Computed values

Crystal, Symmetry, Functional, Effective mass of electrons [m_e]
BaSrCa4P2Bi2, "I4mm, no. 107", r²SCAN, 0.20